Simulation summary

orthorhombic AlZrB4 [Pmmm, #47], +2% biaxial strain parallel to (001), zero out-of-plane strain by r2SCAN → density of states within about 0.2 eV of the Fermi level 0.166 states/eV per atom
GeSb2Te4 [R-3m], +1% biaxial strain in the (10-10) plane by PBEsol (remark: doubtful) → density of states within about 0.2 eV of the Fermi level 0.327 states/eV per atom